DFT results

| crystal | space group | case | method | electron effective mass [m₀] |
|---|---|---|---|---|
| MoSSe | R3m, no. 160 | ultrathin sheet, number of layers: 1 | r²SCAN+D3(BJ) | 0.48 |